MACE-MPA-0 (machine-learned potential) predicts that ordered In0.25Al0.75Sb [Pmm2] (biaxially strained by -2.25% in the (100) plane) has a ΔE vs. the undeformed cell of 9.290 meV atom⁻¹ and an avg. in-plane stress (+ = tension) of -2.144 GPa. GGA-PBE gives CuAu-ordered In0.5Ga0.5Sb (uniaxial [100] strain of -1.2%) a ΔE vs. the undeformed cell of 0.844 meV atom⁻¹ and a uniaxial stress (tension positive) of -0.718 GPa. SevenNet-0 (machine-learned potential) predicts that AuLi2AsTe4 [P-42m] (-2.4% biaxial (110) strain at constant perpendicular cell length) has a ΔE vs. the undeformed cell of 6.082 meV atom⁻¹ and an avg. in-plane stress (+ = tension) of -1.438 GPa. EAM (force field) gives Ti3TaCo12 [R-3m] (+2.4% biaxial (0001) strain at constant perpendicular cell length) a ΔE vs. the undeformed cell of 16.80 meV atom⁻¹ and an avg. in-plane stress (+ = tension) of 8.424 GPa. BKS (force field) predicts that SiO2 (silica) [P6222] (biaxially strained by +1.5% in the (10-10) plane) has a ΔE vs. the undeformed cell of 4.491 meV atom⁻¹ and an avg. in-plane stress (+ = tension) of 3.478 GPa. RPBE predicts that β-GaAlO3 (biaxially strained by +2.4% in the (010) plane) has a ΔE vs. the undeformed cell of 12.13 meV atom⁻¹ and an avg. in-plane stress (+ = tension) of 7.311 GPa. PET-OMAD-S (machine-learned potential) predicts that ordered InP0.5As0.5 [P-4m2] (+2% biaxial (110) strain at constant perpendicular cell length) has a ΔE vs. the undeformed cell of 8.123 meV atom⁻¹ and an avg. in-plane stress (+ = tension) of 2.337 GPa. GGA-PBEsol predicts that ilmenite sodium bismuthate ([11-20]–[1-100] shear strain: +3.6%) has a ΔE vs. the undeformed cell of 2.246 meV atom⁻¹ and a shear component of the stress tensor of 1.369 GPa. GGA-PBE predicts that Cu6InSn [P4/mmm] (biaxially strained by +1% in the (001) plane) (remark: doubtful) has a ΔE vs. the undeformed cell of 1.370 meV atom⁻¹. EAM (force field) gives Ni3Fe [C2/m] (biaxially strained by +0.5% in the (001) plane) a ΔE vs. the undeformed cell of 0.367 meV atom⁻¹ and an avg. in-plane stress (+ = tension) of 1.046 GPa. EAM (force field) predicts that Co2AgCu2 [C2/m] (+2% uniaxial strain along [001], other dimensions held) has a ΔE vs. the undeformed cell of 2.450 meV atom⁻¹ and a uniaxial stress (tension positive) of 3.013 GPa. GGA-PBEsol gives InGa5As6 [P3m1] (-1% uniaxial strain along [0001]) a ΔE vs. the undeformed cell of 0.852 meV atom⁻¹ and a uniaxial stress (tension positive) of -1.222 GPa.